HSE06 gives In5Sn2 (space group No. 12) (remark: doubtful) a DOS near EF (about ±0.2 eV) of 0.393 states/eV per atom.